First-principles data

Within CCSD(T)//ωB97X-D3(BJ), gaseous WO2H2 (name: dihydridodioxotungsten) (remark: not checked against measurements) is found to have a vertical ionization energy of 11.95 eV, an IP_ad of 11.84 eV, a VEA of 1.52 eV, an EA_ad of 1.95 eV and a VDE of the anion of 2.46 eV.
Within B2GP-PLYP-D3(BJ)//ωB97X-D3(BJ), gaseous RuFCl (name: chlorofluororuthenium) (remark: not checked against measurements) is found to have a vertical ionization energy of 10.35 eV, an IP_ad of 10.06 eV, a VEA of 2.25 eV, an EA_ad of 2.33 eV and a VDE of the anion of 2.42 eV.
gaseous AlH(NEtMe) (name: (ethylmethylamido)hydridoaluminium) was studied in ωB97M-V//ωB97X-D3(BJ) (remark: not checked against measurements), where its vertical ionization energy equals 7.20 eV, its IP_ad equals 6.07 eV, its VEA equals 0.66 eV, its EA_ad equals 1.16 eV and its VDE of the anion equals 1.41 eV.
gaseous WFCl3 (name: trichlorofluorotungsten) was studied in B2GP-PLYP-D3(BJ)//ωB97X-D3(BJ) (remark: not checked against measurements), where its vertical ionization energy equals 8.33 eV, its IP_ad equals 8.08 eV, its EA_ad equals 2.17 eV and its VDE of the anion equals 3.31 eV.